{"formula": "SrCaSi2N4", "sg": "P21", "xc": "HSE06 hybrid DFT", "computed electronic band gap [eV]": 4.68}